Computed values

Calculations on Cl3IRbSTa (P1, triclinic) with HSE06 yield a calculated band gap of 2.93 eV.